First-principles data

| formula | space group | theory | result |
|---|---|---|---|
| BiCeSe2F2 | #166 | DFT-r2SCAN | electron effective mass 0.70 m_e |
| ordered ZrPdAgIn0.5Al0.5 | #115 | DFT-r2SCAN | formation enthalpy -0.50 eV/atom |